a-MoO3 surface (4.1 OH nm⁻²) representing the native oxide of molybdenum, inhibitor layer of ethanol (bound by EtOH + OH* → C2H5O* + H2O), A = 1.46 nm² per cell / ωB97M-V//r²SCAN+rVV10 (remark: r2SCAN+rVV10 missed its lab check on layers' densities and losses; one patch of a glass that a learned potential made) / maximum coverage before sites run out or added molecules gain over 0.6 eV less than the first: 3.4 molecules per nm²
4H-SiC in P63mc, F on C's site next to a vacancy of Si, 4H polytype, charge 0, spin 1/2, on the hexagonal site of C and the quasi-cubic site of Si, about C1 symmetry, nucleus: Si with 4 C at 1.83 to 1.90 Å, 1.83 Å from the atom with the most spin, the 3rd highest in isotropic coupling's size of 3 such / r²SCAN on HSE06 geometries (remark: the isotropic part lacks core polarization) / A_iso(²⁹Si): 26.8 MHz / ²⁹Si anisotropic HFCC A_aniso (A∥ = A_iso + 2A_aniso): -1.26 MHz
unimolecular decomposition of the free TaOI2 cation to I + TaOI⁺ / ωB97M-V//ωB97X-D3(BJ) (remark: not checked against measurements) / fragmentation energy at 0 K: 3.13 eV
H-containing amorphous SiBCN (8 at.% H, simulated as Si28B24N54C8H10), reaction Si-C + H2O → Si-OH + H-C of one molecule with one Si-C bond, product configuration for a single 1.93 Å bond chosen for a low saddle-point energy, initial neighbours 3 N and 1 C for the attacked Si, 2 B and 2 Si for the leaving C, angles to the bond at the latter 95°, 112° and 129° / r²SCAN+rVV10 (remark: the glass is a bond-switching model) / net charge on the attacked Si by Bader partitioning: 3.10 e / Bader charge of the leaving carbon: -1.96 e / Bader charge of the molecule-derived O: -1.51 e / Bader charge of the transferred hydrogen: 0.00 e
pristine monoclinic ZrO2(-111), C atom (bonded to H and 2 C; one of 3 alike) of intact adsorbed pyridine, adsorbate coverage of 0.75 per nm² / PBEsol ΔSCF on r²SCAN+rVV10 geometries (remark: its lab check passed, but had no case like this) / binding energy Eb of the carbon 1s level with respect to the vacuum level of the surface without adsorbates (calibrated to one measured line): 290.85 eV
isolated system of one neutral helium atom and one neutral magnesium atom, lowest-energy state found, zero impact parameter, as a function of c.m. collision energy / scalar-relativistic LDA (remark: not checked against measurements) / closest-approach distance at 1 eV: 1.750 Å / closest-approach distance at 3 eV: 1.339 Å / closest-approach distance at 10 eV: 1.014 Å / closest-approach distance at 30 eV: 0.762 Å / closest-approach distance at 100 eV: 0.4926 Å / closest-approach distance at 300 eV: 0.2861 Å
Ru(0001) under a methylated silica monolayer that faces it with 4 metal-bound oxygens per Si8O12 cell, low-k insulator, modelled / r²SCAN+rVV10 (remark: not checked against measurements; an idealized interface) / energy gained as the hydroxylated monolayer bonds to the metal and releases H2 (positive if favorable): 0.621 J/m²
the gas-phase dissociative ionization e⁻ + Al(OiPr)3 → Al(OiPr)2⁺ (rearranged) + OiPr + 2 e⁻ / B2GP-PLYP-D3(BJ)//ωB97X-D3(BJ) (remark: not checked against measurements) / thermodynamic threshold energy at 0 K: 11.54 eV
wurtzite ZnO containing 41.7 at.% calcium relative to total cations, zero stress, one Zn28Ca20O48 special quasirandom structure (SQS) / r2SCAN meta-GGA (remark: not checked against measurements) / a-axis lattice constant: 3.509 Å / lattice parameter c: 5.141 Å
reaction Cu(dmap)2* → Cu(CH3N(CH3)CH2C(CH3)O)(dmap)* + H* on Al-terminated θ-CuAl2(001) precovered with 3.8 CH3 per nm², 1.83 nm² cell, dmap: 1-dimethylamino-2-propoxide / rev-vdW-DF2 (remark: this method missed its lab check on clean surfaces' barriers; the barrier may be too high, as the path starts above the reactants' lowest state; the surface itself rearranges; the layer rearranges into a higher form than its reference, and a lower one may exist; the search may have missed a lower arrangement of the layer; it binds differently on the clean surface) / ΔETS relative to the clean surface (gas-phase reference for both): 0.45 eV
Si(100)-p(2×2) + 13.5 Br/nm², adsorbed on the bare buckled-dimer surface, reaction HBr(g) → Br(surface) + 1/2 H2(g), surface area of 1.18 nm² per cell / RPBE//r²SCAN+rVV10 (remark: r2SCAN+rVV10 missed its lab check on metals; a rebuilt layer, which a real surface needn't reach) / average reaction energy from zero to this coverage: -0.73 eV
amorphous WO3 with 4.1 OH per nm² (a model of tungsten's native oxide), reaction [C2H5O]* + MoO2Cl2 → Cl* + [C2H5O]MoO2Cl at a full inhibitor layer of ethanol (bound by EtOH + OH* → C2H5O* + H2O; 3.4 per nm²), 1.46 nm² cell / ωB97M-V//r²SCAN+rVV10 (remark: not checked against measurements; one patch of a glass that a learned potential made) / ΔE, separated reactants → separated products: 1.72 eV
hexagonal rhenium (Re) in P63/mmc, slip by 1/3[-12-10] on the (10-10) plane, biaxially compressed by 2% in the plane / r2SCAN meta-GGA / magnitude of the slip displacement vector: 2.704 Å
amorphous InGaZnO4 bearing 6.9 OH groups per square nanometer, C atom (bonded to 2 H, O and C; one of 4 alike) of intact adsorbed Si(OEt)4, adsorbate coverage of 0.86 per nm² / PBEsol ΔSCF on r²SCAN+rVV10 geometries (remark: not checked against measurements; one small patch, and a learned potential made the glass; the surface is metastable, as it has a lower form; partly dissociated, with a bond stretched by over 18%; a bond of the surface opens) / core-level C 1s binding-energy shift (relative to C bonded to 2 H, O and C in gaseous Si(OEt)4): -1.11 eV
Ruddlesden-Popper phase Ca3Hf2O7, (001) film at +2% biaxial strain, space group Cmc21 / DFT (PBEsol) (remark: not checked against measurements) / lowest Γ-point optical phonon frequency (24-atom cell, no LO-TO splitting): 71 1/cm / Gamma-point frequency of the top optical branch (24-atom cell, nonanalytic term omitted): 747 1/cm
one N atom replacing one O atom in amorphous In-Ga-Zn oxide (In:Ga:Zn atomic ratio 2:1:2), in place of an O atom that had two Ga neighbors at 1.78 and 1.91 Å and one In neighbor at 2.15 Å / HSE06 hybrid DFT (remark: a learned potential made the glass; not checked against measurements, and a related check on crystals missed; one site in one model) / incorporation energy of ½N2 into the O vacancy (initial charge 0, final charge -1, Fermi energy at the CBM, negative if exothermic): 1.32 eV / incorporation energy of ½N2 into the O vacancy (initial charge +2, final charge -1, Fermi energy at the CBM, negative if exothermic): 1.71 eV
HF-mediated hydrolytic cleavage of the Si–Si bond of the silicon model cluster Si(SiH3)2(OH)-SiH3 in water, extra explicit waters: 3, etchant: 1 M, mechanism: associative / r²SCAN-D4/SMD//B3LYP-D4 (remark: this method missed its lab check) / Gibbs energy change ΔG for forming the prereaction complex from the separated reactants at 25 °C: 15.9 kJ/mol / relative Gibbs energy of TS1 (Si-O bond forming and H transfer, 25 °C, separated reactants taken as zero): 99.7 kJ/mol / free energy ΔG of the reaction intermediate referenced to infinitely separated reactants (adduct, 25 °C): 85.0 kJ/mol / G_rel of TS2 (Si–Si scission + 2 H transfers, 25 °C, zero at isolated reactants): 122.5 kJ/mol / relative Gibbs energy of the post-reaction complex (25 °C, separated reactants as zero): -53.0 kJ/mol
CHC adsorbed on Ru(0001) precovered with 3.9 O per nm², 1.02 nm² cell / rev-vdW-DF2 / total net Bader charge summed over the adsorbate atoms: -0.73 e / ΔWF on adsorption: -0.09 eV / highest unscaled harmonic adsorbate frequency ω_max: 3064 1/cm
cubic diamond (carbon), Cl substitutional, defects of charge +1, ignoring scattering from mobile carriers / PBEsol (partly with r²SCAN force constants) + T-matrix and Boltzmann transport (remark: the same calculation in r2SCAN missed its lab check on dopants that give free carriers; from a small supercell, whose images affect the defect strongly; the force constants are rough) / defect concentration at which κ_latt(300 K) is 10% below its defect-free value: 9.5e+17 cm⁻³ / defect concentration at which κ_latt(300 K) is 50% below its defect-free value: 1.4e+19 cm⁻³
tetragonal ScNi4As2 in P42/mnm, r2SCAN-relaxed structure / HSE06 + Boltzmann transport with a constant mean free path (remark: the same calculation in r2SCAN missed its lab check; the mean Hall coefficient's sign depends on the scattering that is assumed; so anisotropic that a polycrystal's value can lie far from the mean) / ordinary low-field Hall coefficient RH for B ∥ a at 295 K (negative for electrons): -2.77 ×10⁻¹⁰ m³/C / initial slope dρ_H/dB of the ordinary Hall resistivity at 295 K for B ∥ c (negative if electron-like): -3.26 ×10⁻¹⁰ m³/C / ordinary Hall coefficient R0 in the weak-field limit at 295 K, averaged over directions (negative for electron-like carriers): -2.94 ×10⁻¹⁰ m³/C
one Nb adatom on free-standing monolayer h-BN with a four-atom hole (one N and its three neighbours) whose 6 rim atoms are replaced by O, relaxed adsorption geometry / r²SCAN+rVV10 / atoms-in-molecules (AIM) charge on Nb: 0.18 e / site-projected moment of Nb (Hirshfeld scheme): 4.43 μ_B / total magnetic moment: 5 μ_B / minimum Nb–O distance: 2.29 Å
polar orthorhombic (Pca21) HfO2 with Al on 12.5% of the cation sites and F on 6.25% of the anion sites, zero stress, one Hf28Al4O60F4 special quasirandom structure (SQS) / r²SCAN+rVV10 (remark: not checked against measurements; a more distorted form of the stress-free polar phase is lower) / computed energy gap (counting any defect levels): 4.95 eV
HBr adsorbed on bare β-Mo2N(001), coverage 0.69 per nm², intact / r²SCAN+rVV10 (remark: the surface is metastable, as it has a lower form; at best metastable, as a reacted form is lower in r2SCAN+rVV10) / adsorption-induced deformation energy of the surface: 0.07 eV / deformation energy of the adsorbate: 0.01 eV / interaction energy of the deformed adsorbate and surface: -0.65 eV / nonlocal dispersion contribution to the adsorption energy: -0.20 eV / ΔZPE of adsorption: 0.03 eV / highest harmonic ν̃ of the adsorbate: 2331 1/cm
Al(CH3)3F adsorbed on Al/Ir-terminated IrAl(110) / optB88-vdW//rev-vdW-DF2 (remark: the same calculation in rev-vdW-DF2 missed its lab check) / formation energy taking Al(s), CH4(g), HF(g) and H2(g) as the reference states: -1.37 eV
Si0.5Ge0.5(100)-(2×1), with one H on each dimer atom, etch step (*Si)2(*SiH)GeF + HF(g) + H2O(g) → (*Si)(*SiH)GeF2 + *SiH + H2O(g) (HF breaking the Ge-Si back bond, with H2O as the proton's relay), reactant-state bonds at one Ge centre: r(Ge–F) = 1.76 Å, r(Ge–Si) = 2.40/2.41/2.45 Å, cell area = 1.22 nm² / ωB97M-V//r²SCAN+rVV10 (remark: not checked against measurements; one random arrangement of the alloy; other bonds change too) / E_rxn, isolated reactants to isolated products: -0.12 eV / energy of the adsorbed product state with respect to the separated reactants: -0.50 eV / energy of the desorbed gaseous product relative to its adsorbed state: 0.38 eV
an isolated pair of neutral Be and Sn atoms, lowest electronic state found, head-on collision, by centre-of-mass energy / scalar-relativistic LDA (remark: not checked against measurements) / closest-approach distance at 1000 eV: 0.368 Å / closest-approach distance at 3000 eV: 0.2297 Å
HfO2 in Pca21, interstitial H next to interstitial H, in its lowest form at each charge / r2SCAN meta-GGA (remark: not checked against measurements) / relaxation volume ΔV_rel of the 0 charge state: 5.5 Å^3 / slope of the defect formation energy versus biaxial strain in the (001) plane (tensile positive) for charge state 0: -126 meV/% / strain derivative of the defect formation energy under uniaxial tension along [100], charge state 0: -33 meV/%
aqueous transformation of the reactants H2O2 and Y(OH)2(OYF(OH)(H2O))(H2O) into the products YF(OH)(OOH)(H2O) and Y(OH)3(H2O), undissociated species, c = 1 mol/L, pure H2O as implicit solvent only / LC-ωPBE-D3(BJ)/SMD//B3LYP-D4 (remark: checked against only a few measurements) / reaction free energy at 25 °C: 32.1 kJ/mol
the reaction SiICH2CHCH2* → SiCH2CHCH2* + I* on Ni-terminated δ-Ni2Si(100) (axes b < a < c) / optB88-vdW//rev-vdW-DF2 (remark: not checked against measurements) / reaction energy for separately adsorbed reactants and products: -0.52 eV
O⁺ fragment ion production via e⁻ + SiF3O → SiF3 + O⁺ + 2e⁻ in the gas phase / ωB97M-V//ωB97X-D3(BJ) (remark: not checked against measurements; unsure, as CCSD(T) disagrees) / thermodynamic threshold energy at 0 K: 18.80 eV
gaseous CH3C(CH3)NCCH, partial pressure 10 Pa in 100 Pa of N2 / unimolecular rate theory on CCSD(T)//PBE0-D3(BJ) (remark: the same calculation in ωB97M-V missed its lab check on main-group rates; faster routes may be missing) / log10 of the upper limit to the total single-step unimolecular decomposition rate in s⁻¹ at 100 °C: -34.6 / log10 of the upper limit to the total single-step unimolecular decomposition rate in s⁻¹ at 200 °C: -23.6 / log10 of the upper limit to the total single-step unimolecular decomposition rate in s⁻¹ at 300 °C: -16.3 / log10 of the upper limit to the total single-step unimolecular decomposition rate in s⁻¹ at 400 °C: -11.1 / temperature at which the upper bound on the total single-step unimolecular decomposition rate constant reaches 0.01 s⁻¹: 690 °C
AlN(10-10) passivated with one NH2 group per top-layer Al and one H atom per top-layer N, reaction NH2* + aniline → NHPh* + NH3 (surface group's replacement), in-plane supercell area of 0.93 nm² / HSE06-D3(BJ)//r²SCAN+rVV10 (remark: not checked against measurements) / E_ads before reaction (negative = bound): -0.70 eV / E(separated products) − E(separated reactants): -0.32 eV / final-state energy with the by-product desorbed, referenced to the isolated reactants (best site found): -0.39 eV / pre-desorption reaction energy E_rxn (vs. separated reactants): 0.81 eV